{"compound": "low-density a-InGaZnO4 model with ρ = 5.53 g·cm⁻³", "system": "O atom (neighbours Zn at 1.95 Å (which has 5 O), Zn at 1.99 Å (4 O), Zn at 2.15 Å (4 O), In at 2.15 Å (6 O); 3.72 Å from the defect) at an O vacancy holding one H (charge -1; as H on metal; the missing O was bonded to 1 In, 1 Ga and 2 Zn; nearest metals Ga at 1.9 Å, Zn at 2.0 Å, In at 2.2 Å, Zn at 2.7 Å and Ga at 3.5 Å)", "method": "DFT (r2SCAN)", "remark": "not checked against measurements; a learned potential made the glass; it may ionize in a larger cell; metals trap two of the electrons, and in HSE06 such forms are almost never as stable as charge +1; without the cell's charged background, about 0.2 eV higher per unit of positive charge; with the core hole its sign may differ", "initial-state O 1s core-level binding energy shift relative to the O average in the defect-free film [eV]": -0.03, "initial-state ΔBE(O 1s) vs. the same atom without the defect [eV]": -0.40}